DFT results

HfZrO2Se2 (P4mm)
functional: r2SCAN with independent particles and HSE06's gap
electronic permittivity by independent particles: 7.35
spread of the onset of absorption between polarisations: 0.49 eV
limiting solar efficiency of a film 500 nm thick: 11.2 %
absorption coefficient at 589 nm: 0.00 per μm

Rb2LiSb (P63/mmc)
functional: r2SCAN with independent particles and r2SCAN's gap
electronic permittivity by independent particles: 6.53
spread of the onset of absorption between polarisations: 0.52 eV

Ca2NBr (R-3m)
functional: r2SCAN with independent particles and HSE06's gap
electronic permittivity by independent particles: 4.38
Abbe number: 16.9
spread of the onset of absorption between polarisations: 0.07 eV
absorption coefficient at 589 nm: 0.00 per μm

SiBr2Cl4 (C2), gap: HSE06, wavelength: 366, thickness: 500
functional: r2SCAN+rVV10 with independent particles and HSE06's gap
electronic permittivity by independent particles: 3.86

LuWSe2Br3 (P-3)
functional: r2SCAN+rVV10 with independent particles and HSE06's gap
electronic permittivity by independent particles: 6.48
spread of the onset of absorption between polarisations: 0.99 eV
limiting solar efficiency of a film 500 nm thick: 23.0 %
absorption coefficient at 589 nm: 6.19 per μm

defect chalcopyrite CdGa2Se4 (I-4)
functional: r2SCAN+rVV10 with independent particles and r2SCAN+rVV10's gap
electronic permittivity by independent particles: 7.10
spread of the onset of absorption between polarisations: 0.11 eV
measured: electronic permittivity 6.7 (in the basal plane)

KVMoO6 (Cc), gap: HSE06, wavelength: 589, thickness: 500
functional: r2SCAN with independent particles and HSE06's gap
electronic permittivity by independent particles: 4.65

Hg3GeF6 (Cmmm)
functional: an independent-particle absorption spectrum (r2SCAN, shifted to HSE06's gap)
electronic permittivity by independent particles: 4.20
computed height of the onset of absorption above the band gap: 0.40 eV

GaAl2AsSe3 (Pmm2)
functional: r2SCAN+rVV10 with independent particles and HSE06's gap
electronic permittivity by independent particles: 6.59
spread of the onset of absorption between polarisations: 0.63 eV
limiting solar efficiency of a film 500 nm thick: 9.7 %
absorption coefficient at 589 nm: 0.00 per μm

Mg2ZnBN3 (P-6m2)
functional: r2SCAN+rVV10 with independent particles and HSE06's gap
electronic permittivity by independent particles: 4.12
spread of the onset of absorption between polarisations: 2.66 eV
limiting solar efficiency of a film 500 nm thick: 19.1 %
absorption coefficient at 589 nm: 0.00 per μm

MgIn2Te4 (I-4)
functional: r2SCAN+rVV10 with independent particles and r2SCAN+rVV10's gap
electronic permittivity by independent particles: 8.16
spread of the onset of absorption between polarisations: 0.05 eV

wurtzite InP
functional: r2SCAN+rVV10 with independent particles and HSE06's gap
electronic permittivity by independent particles: 8.89
spread of the onset of absorption between polarisations: 0.10 eV
limiting solar efficiency of a film 500 nm thick: 29.0 %
absorption coefficient at 589 nm: 4.29 per μm
measured: InP (F-43m): electronic permittivity 9.6 (table mostly at 300 K)